Calculated properties

We ran DFT-r2SCAN on ordered Al0.25In0.375Ga0.375N (space group P3m1) and found that its formation energy is -0.59 eV/atom. We ran SevenNet-l3i5 (machine-learned potential) on BaTa2O6 (space group P-31m) (+1.5% (11-20) biaxial strain) and found that its energy relative to the unstrained cell is 3.014 meV/atom and its mean in-plane stress, positive in tension is 1.972 GPa. We ran DFT (LDA) on GaBAsSb (space group Pmm2) and found that its transverse speed of sound in a polycrystal is 3.000 km/s and its elastic Debye temperature is 366.7 K. When CuBiW2O8 (space group P1) is calculated with DFT-PBEsol, the lowest optical phonon at the zone centre (negative if imaginary) is 23.40 cm⁻¹. When Al4B2N4AsP (space group Cm) is calculated with PET-OMat-S (machine-learned potential), the formation energy is -0.78 eV/atom. When LiAlSiSe4 (space group I-4) is calculated with DFT-PBEsol, the volume is 23.5 Å³/atom. When CuBC4N4 (space group P-43m) (ε_[001] = -3%, uniaxial) is calculated with DFT-HSE06, the lowest optical phonon at the zone centre (negative if imaginary) is 86.97 cm⁻¹. When WO3 (space group P4/nmm) (shear strain of +1.5% between the [001] and [110] directions) is calculated with DFT-PBEsol (remark: without LO-TO splitting), the highest zone-center phonon frequency is 1034 cm-1. We ran DD-PBE0 on 15R-SiC (space group R3m) (+1.6% biaxial strain in the (11-20) plane, other dimensions held) and found that its theoretical band gap is 2.78 eV. When unstrained SiC (15R, R3m) is measured, the band gap is 3.0 eV (indirect). We ran DFT-r2SCAN on ordered CsBa0.25Sr0.75Bi (space group I-42m) and found that its lowest optical phonon at the zone centre (negative if imaginary) is 25.18 cm⁻¹. When Cd2MnO3 (space group P6_3mc) is calculated with DFT-r2SCAN (remark: not the ground state), the density is 5.961 g/cm³, the mean distance to the nearest neighbour is 2.105 Å, the lattice constant a is 3.528 Å, the lattice constant c is 16.94 Å and the mean distance from the O site to its 4 nearest neighbours is 2.150 Å. When Li4Sr3SnPbN6 (space group Cm) is calculated with MACE-MPA-0 (machine-learned potential), the lowest optical phonon at the zone centre (negative if imaginary) is 28.61 cm⁻¹. When ordered Zr3ZnAl0.5In1.5 (space group I4mm) (with the lattice vectors of Ti6Zn2AlIn3) is calculated with DFT (LDA), the density of states within about 0.4 eV of the Fermi level is 0.607 states/eV per atom. When Pb2MgSnTe4 (space group R3m) is calculated with DFT-HSE06, the theoretical smallest direct gap is 0.947 eV. We ran MS-PBEl on Ga2AlN3 (space group P3m1) and found that its volume is 11.2 Å³/atom. When GaAlSb2 (space group Pmc21) is calculated with DFT-PBEsol, the bulk modulus is 53 GPa.